Calculated properties

Crystal & Space group & Functional & Remark & Bulk modulus B0 [GPa] & experimental value \\
\hline
monoclinic Ge₂NPO & Cc & MACE-MPA-0 (machine-learned potential) & - & 50 & - \\
tetragonal MgCd₂ZnTe₄ & I-4 & PBE+D3(BJ) & - & 39 & - \\
Ti2PtNiSi2 & P21/m & MACE-MPA-0 (machine-learned potential) & - & 179 & - \\
orthorhombic KRbSr₂Cl₆ & Cmmm & PET-MAD-S 1.6 (machine-learned potential) & - & 23 & - \\
SiGe4C7 & Cm & PET-MAD-S 1.6 (machine-learned potential) & - & 121 & - \\
tetragonal Y₂Sc₃N₅ & I4/mmm & MACE-MPA-0 (machine-learned potential) & - & 181 & - \\
tetragonal TiAgAl₂ & P4/mmm & PET-OMAD-S (machine-learned potential) & - & 106 & - \\
orthorhombic Y₂FeCo₃B₄ & C222 & MACE-MPA-0 (machine-learned potential) & - & 147 & - \\
orthorhombic TiAg₃ & Imm2 & PET-MAD-S 1.6 (machine-learned potential) & - & 101 & - \\
SnGe4Si & P3m1 & GGA-PBE & - & 56 & - \\
SrCaMg2O8 & P-1 & GGA-PBEsol & - & 109 & - \\
MnSnO3 & R3c & PET-OMat-S (machine-learned potential) & not the ground state & 152 & MnSnO3 (perovskite, Pnma): bulk modulus = 196 GPa (powder, isothermal, high-pressure phase, extrapolated to zero pressure, K' assumed 4, diamond anvil cell XRD) \\
monoclinic In₄GaTe₅ & C2/m & MACE-MPA-0 (machine-learned potential) & - & 37 & - \\
defect chalcopyrite zinc aluminum selenide & - & r²SCAN & - & 45 & bulk modulus = 43.7 GPa (defect chalcopyrite, second-order Birch-Murnaghan fit, high-pressure X-ray diffraction) \\
cubic Ta₃Mo₅ & Im-3m & EAM (force field) & - & 236 & - \\
monoclinic Sn₂Si₂Ge₃C & Cm & PET-MAD-S 1.6 (machine-learned potential) & - & 73 & - \\
rhombohedral InAl₂GaO₆ & R3 & MACE-MPA-0 (machine-learned potential) & - & 195 & - \\
rhombohedral YScIn₂N₄ & R3m & PET-OMat-S (machine-learned potential) & - & 161 & - \\
hexagonal ThRhAl & P-62m & SevenNet-0 (machine-learned potential) & - & 121 & - \\
monoclinic ScSiGeNbTe₈ & Cm & PET-OMAD-S (machine-learned potential) & - & 31 & - \\
CdMgZn2Se4 & P-42m & WC & - & 55 & - \\
rhombohedral Fe₃Ni₃O₈ & R-3m & CHGNet 0.3.0 (machine-learned potential) & - & 93 & - \\
trigonal NbVC & P3m1 & GGA-PBE & - & 216 & - \\
monoclinic Sn₂Ge₂Se₂STe & Pm & LDA & - & 37 & - \\
TiMnGa2 & Pmmm & MACE-MPA-0 (machine-learned potential) & - & 114 & - \\
Al7P4As3 & R3m & SevenNet-l3i5 (machine-learned potential) & - & 79 & - \\
hexagonal Pt₆Si₂Ge & P-6 & PET-OMAD-S (machine-learned potential) & - & 217 & - \\
AlGaIn2O6 & R3 & GGA-PBE & - & 161 & - \\
Y4SbAsS3 & P-6m2 & SevenNet-l3i5 (machine-learned potential) & - & 60 & - \\
monoclinic Hg₃ZnCdSeTe₄ & Cm & Stillinger-Weber (force field) & - & 46 & - \\
monoclinic Ge₄S₂TeSe & Pm & LDA & - & 39 & - \\
orthorhombic Hf₃Zr₃C₂N₄ & Amm2 & PET-MAD-S 1.6 (machine-learned potential) & - & 210 & - \\